We ran GGA-PBEsol on a thin film exposing the (110) face of Ir5CoAl4 (about 8 Å thick) and found that its net magnetic moment is 0.26 μB/atom.
We ran GGA-PBEsol on the (110) face of Ba2Ca3Ag2 (C2/m) (8.4 Å film) and found that its surface energy is 0.55 J/m2.
When KIrS2 (R3m) is calculated with r2SCAN+SOC, the hole mass (harmonic mean over directions) is 1.107 m_e.
When a neutral Pt-on-Zn antisite (site 2 of 2) in TaPt4Zn3 (P4/mmm) (32-atom cell) is calculated with r²SCAN, the density of states within about 0.4 eV of the Fermi level is 0.364 states/eV per atom.
When Fe7Ni3 (C2/m) is calculated with EAM (force field), the volume is 11.5 Å³/atom.
When a thin film exposing the (110) face of HgTl (about 11 Å thick) is calculated with r²SCAN (remark: doubtful), the density of states within about 0.2 eV of the Fermi level is 0.465 states/eV per atom.
We ran PET-MAD-S 1.6 (machine-learned potential) on the (11-20) face of ordered Ga0.5Al0.5As0.5Sb0.5 (R3m) (8.4 Å film) and found that its surface energy is 0.62 J/m2.
We ran HSE03 on the (100) face of LaIrZn (Pnma) (10.6 Å film) (remark: doubtful: it includes the strain energy of another functional's geometry) and found that its surface energy is 1.48 J/m2.
We ran PET-MAD-S 1.6 (machine-learned potential) on a neutral Au vacancy (site 1 of 3) in Sr2Au4AgSn3 (P-4m2) (30-atom cell, from the pure elements) and found that its formation energy is 0.72 eV.
We ran MN15-L on a neutral Ca antisite on the Rh site (Ca_Rh) in Ca2Rh3P (R-3m) (24-atom cell) and found that its density of states within about 0.4 eV of the Fermi level is 0.413 states/eV per atom.
We ran HSE on substitutional Sc on the Zr site (Sc_Zr) in MgZr2 (C2/m) (1 in 24) and found that its density of states within about 0.4 eV of the Fermi level is 0.468 states/eV per atom.
When the (001) face of BaNiSi (Cmce) (15.0 Å film) is calculated with r2SCAN+rVV10, the density of states within about 0.2 eV of the Fermi level is 0.774 states/eV per atom.